Computed values

## gaseous TeCl(NHMe), name: chloro(methylamido)tellurium
r2SCAN-D4//ωB97X-D3(BJ) results
remark: not checked against measurements
vertical IE: 8.23 eV
adiabatic ionization potential: 7.93 eV
electron affinity (vertical): 0.24 eV
adiabatic electron affinity Eea: 1.58 eV
vertical detachment energy (VDE) of the anion: 2.75 eV